First-principles data

According to DFT (PBE), MoCrCN (P$\bar{6}$m2, #187) (remark: doubtful: it includes the strain energy of another functional's geometry) has an energy of formation of -0.35 eV per atom.
At the r2SCAN meta-GGA level, Ni$_{2}$Co$_{3}$Si$_{10}$ (C2/m, #12) shows an energy of formation of -0.43 eV per atom.
At the rVV10 level, VMo$_{2}$WS$_{8}$ (Cm, #8) (remark: doubtful: it includes the strain energy of another functional's geometry) shows an energy of formation of -0.92 eV per atom.
According to DFT (PBEsol), In5GaAl2P6Sb2 (Fmm2) has an energy of formation of -0.22 eV per atom.